DFT-r2SCAN gives Ba$_3$NpN$_4$ in Pmn2$_1$, #31 a largest on-site spin moment (sphere-integrated) of 1.01 Bohr magnetons and an energy difference E$_{non}$-AM − E$_{AM}$ between the most stable non-altermagnetic and altermagnetic orders of -8.7 meV per magnetic atom.

r2SCAN+U gives manganese metagermanate in Pmma, #51 a largest on-site spin moment (sphere-integrated) of 4.07 Bohr magnetons. In experiments on MnGeO3 (orthopyroxene (enstatite type), Pbca), the ordered moment is 4.37 μB (for Mn, 1.1 K, first Mn sublattice, neutron diffraction).